When LaRh₂ZnIn₂ (space group Cccm) is calculated with DFT-HSE06 (remark: doubtful: the cell and its end members may not have kept one structure), the formation energy referenced to the P6/mmm phases of LaRh₂Zn₃ and LaRh₂In₃ is 4.361 meV per atom.